DFT results

1. Ag<sub>2</sub>AuCu<sub>2</sub>In<sub>7</sub> (P2), at 4 GPa: PBEsol electronic DOS in a window of about ±0.4 eV centered on the Fermi energy 0.346 states/eV per atom
2. IrPt7 (Cmmm), -1.5% biaxial strain in the (001) plane, other dimensions held: PET-OMat-S (machine-learned potential) elastic strain energy 11.38 meV/atom, mean in-plane stress (negative in compression) -7.933 GPa
3. Ti3MoN2 (Imm2): PET-OMat-S (machine-learned potential) atomic volume 12.5 Å3/atom
4. PtCuAl3 (P3m1), +2% biaxial strain in the (0001) plane, other dimensions held: EAM (force field) (remark: doubtful: it relaxed to a cell whose proportions differ from the given one's by over 8%; without LO-TO splitting) maximum zone-center phonon frequency (no LO-TO splitting) 309 1/cm